DFT results

Ni₂PdSi₄ (#8) by DFT-HSE06 (remark: doubtful: it includes the strain energy of another functional's geometry) => ΔEf -0.36 eV/atom
Cd₄SSe₂Te (#38) by vdW-DF-C09 (remark: doubtful: the gap is so narrow that the bands may be inverted) => directionally averaged hole effective mass (harmonic mean) 0.143 m_0
AuCaPSr (#8) by r²SCAN+rVV10 (remark: doubtful) => me* 0.46 m_0
RhPt2Zn (R-3m), (11-20) surface, 9.6 Å film by vdW-DF-cx => net spin moment 0.10 μB/atom
CaRh₈Sr₃ (#8) by HSE12s (remark: doubtful: the average over energy may be far from the value at the Fermi level itself, and can even change the other way) => N(E) within ~0.4 eV of EF 0.580 states/eV per atom
Sr₄Zn (#139), neutral strontium vacancy defect (13-fold site), 25-atom cell, Zn-rich by MACE-MPA-0 (machine-learned potential) => defect formation energy 0.97 eV
Be₃CdS₇Zn₃ (#160), neutral interstitial lithium atom, 42-atom cell by DFT-r2SCAN => maximum displacement of a host atom from its unrelaxed position 0.276 Å
Ba₂Bi₃Pd₄Sr (#21), lead atom occupying a bismuth lattice site (5-fold site), 1 in 9 by mBEEF => N(E) within ~0.4 eV of EF 0.460 states/eV per atom